Calculated properties

Cr3Te4 (space group C2/m), (110) surface, 7.5 Å film; DFT (PBEsol); surface energy 0.64 J/m²